First-principles data

Crystal & Symmetry & System & Theory & Remark & Result \\
\hline
Zn$_{3}$Sc & Fm$\bar{3}$m, #225 & - & HSE06 & - & N(E) within ~0.2 eV of E$_{F}$ 0.260 states/eV per atom; mean Fermi speed 9.303 10⁵ m/s \\
Ni$_{6}$VTa & Cmmm, #65 & uniaxial [100] strain of +2% & r2SCAN & - & N(E) within ~0.2 eV of E$_{F}$ 0.525 states/eV per atom; elastic strain energy 4.202 meV/atom; uniaxial stress (+ tensile, − compressive) 5.827 GPa \\
Cu2ZnSnS4 & P-42m & -3.6% biaxial strain in the (001) plane, other dimensions held & rVV10 & - & N(E) within ~0.2 eV of E$_{F}$ 0.066 states/eV per atom; elastic strain energy 27.50 meV/atom; mean in-plane stress (negative in compression) -6.331 GPa \\
Ba2SrCaSb2 & P-4m2 & - & r2SCAN-L & doubtful: the average over energy may be far from the value at the Fermi level itself, and can even change the other way & N(E) within ~0.2 eV of E$_{F}$ 1.642 states/eV per atom \\
YLa$_{2}$Mg & P4mm, #99 & (001)-plane biaxial strain: +1.6% & SCAN & - & N(E) within ~0.2 eV of E$_{F}$ 1.266 states/eV per atom; mean Fermi speed 2.864 10⁵ m/s; elastic strain energy 1.017 meV/atom; mean in-plane stress (negative in compression) 0.422 GPa \\
Ge$_{3}$Si$_{3}$C$_{2}$ & Pmm2, #25 & - & PBEsol & - & N(E) within ~0.2 eV of E$_{F}$ 0.071 states/eV per atom \\
Rh$_{2}$BaO$_{6}$ & P$\bar{3}$1m, #162 & - & MS1 & doubtful: the average over energy may be far from the value at the Fermi level itself, and can even change the other way & N(E) within ~0.2 eV of E$_{F}$ 0.337 states/eV per atom \\
Ni$_{5}$Mn & Cmmm, #65 & - & HSEsol & - & N(E) within ~0.2 eV of E$_{F}$ 0.287 states/eV per atom; electron spin polarization in an energy window around E$_{F}$ -24.43 %; highest spin moment of any atom 3.898 Bohr magnetons \\
Al$_{2}$AgNiRu & I4mm, #107 & (001)-plane biaxial strain: +0.75% & v2-sregTM & - & N(E) within ~0.2 eV of E$_{F}$ 0.396 states/eV per atom \\
CoRu$_{3}$Nb$_{2}$ & R$\bar{3}$m, #166 & - & AM05 & - & N(E) within ~0.2 eV of E$_{F}$ 1.217 states/eV per atom \\
AlCo$_{2}$La$_{2}$Si & P4mm, #99 & - & N12 & - & N(E) within ~0.2 eV of E$_{F}$ 0.705 states/eV per atom \\
MnP-type nickel monosilicide & - & (001)-plane biaxial strain: +1.5% & HSE12s & doubtful: it relaxed to a cell whose proportions differ from the given one's by over 8% & N(E) within ~0.2 eV of E$_{F}$ 0.198 states/eV per atom; elastic strain energy 5.364 meV/atom; mean in-plane stress (negative in compression) 4.721 GPa \\
Hf$_{2}$ZrCN$_{2}$ & Imm2, #44 & - & r2SCAN & - & N(E) within ~0.2 eV of E$_{F}$ 0.252 states/eV per atom; direction-averaged ω$_{p}$ 6.997 eV; mean ρ$_{0}$ × λ over crystal directions 9.771 10⁻¹⁶ Ω m² \\
PtSnS$_{2}$Te$_{2}$ & P3m1, #156 & (0001)-plane biaxial strain: +2% & rVV10 & - & N(E) within ~0.2 eV of E$_{F}$ 0.409 states/eV per atom; elastic strain energy 5.274 meV/atom; mean in-plane stress (negative in compression) 1.778 GPa \\
ZnAl$_{5}$ & P$\bar{6}$m2, #187 & - & HSE06 & - & N(E) within ~0.2 eV of E$_{F}$ 0.300 states/eV per atom \\
Ag$_{2}$AuPt & P$\bar{6}$m2, #187 & - & r2SCAN+SOC & - & N(E) within ~0.2 eV of E$_{F}$ 0.331 states/eV per atom; mean Fermi speed 9.380 10⁵ m/s \\